{"formula": "Si_Al substitutional defect in the Σ11(113)[1-10] STGB of AuCu3-type Al3Sc", "case": "substituting for Al 2.6 Å from the boundary plane, one solute atom per 1.11 nm²", "xc": "r2SCAN", "remark": "not checked against measurements", "solute binding energy relative to a substitutional site in bulk Al3Sc, negative if bound [eV]": -0.19}